* Ti4C3N (space group Pm-3m, No. 221), ε_[001] = +3%, uniaxial: PET-MAD-S 1.6 (machine-learned potential) (remark: without LO-TO splitting) maximum zone-center phonon frequency (no LO-TO splitting) 599 1/cm
* HfSnS2Se2, nanosheet: DFT-r2SCAN (remark: doubtful) conduction band minimum below the vacuum level 6.13 eV